* InAl7N8 in Cm: DFT-HSE06 magnetization M 0.00 Bohr magnetons per atom